Simulation summary

Within DFT (r2SCAN), stannite-type SnCdCu2Te4 (-1.2% biaxial strain in the (110) plane) is found to have a strain normal to the (110) plane of 0.959 %. Within DFT (r2SCAN), tetragonal Zr4Mg5 [I4/mmm, no. 139] (+2% biaxial strain in the (110) plane) is found to have a strain normal to the (110) plane of -2.146 %. tetragonal ZrHf3O8 [P-4m2, no. 115] (-1% biaxial strain in the (110) plane) was studied in DFT (PBEsol), where its strain normal to the (110) plane equals 0.405 %. Ba2Pt4GeSb3 [P-4m2] (+1.6% biaxial strain in the (110) plane) was studied in DFT (r2SCAN), where its strain normal to the (110) plane equals -1.797 %. Within DFT (PBEsol), tetragonal CuCoTi4 [P4/mmm, no. 123] (-0.5% biaxial strain in the (110) plane) is found to have a strain normal to the (110) plane of 0.512 %. Within hybrid DFT (HSE06), tetragonal RbCl2 [I4/mmm, no. 139] (+3% biaxial strain in the (110) plane) is found to have a strain normal to the (110) plane of -0.364 %. tetragonal VNbF6 [I4/mmm, no. 139] (+1% biaxial strain in the (110) plane) was studied in DFT (PBEsol), where its strain normal to the (110) plane equals -0.142 %. tetragonal In3NiMn2 [P4/mmm, no. 123] (+3% biaxial strain in the (110) plane) was studied in DFT (PBEsol), where its strain normal to the (110) plane equals -2.423 %. tetragonal CuZn7O8 [P4/mmm, no. 123] (+2% biaxial strain in the (110) plane) was studied in DFT (r2SCAN), where its strain normal to the (110) plane equals -1.787 %. Within DFT (r2SCAN), tetragonal chromium nitride [I4/mmm, no. 139] (+2% biaxial strain in the (110) plane) is found to have a strain normal to the (110) plane of -0.586 %. Within hybrid DFT (HSE06), tetragonal perovskite potassium niobate (+2% biaxial strain in the (110) plane) is found to have a strain normal to the (110) plane of -1.139 %. Within DFT (r2SCAN), tetragonal CuRuW [I4mm, no. 107] (+1% biaxial strain in the (110) plane) is found to have a strain normal to the (110) plane of -0.598 %.